{"formula": "H diffusion along the coincidence interface between Rh (111) and the (0001) face of β-Si₃N₄", "case": "matched at 25:3 surface cells, rotated by 30°, Si3N4 strained by 2% and 2%", "xc": "RPBE", "remark": "the same calculation in r2SCAN missed its lab check; an idealized interface", "energy difference between substitutional H and the most stable state of H there [eV]": 0.91, "energy of interstitial H above the most favourable H configuration there [eV]": 0.00}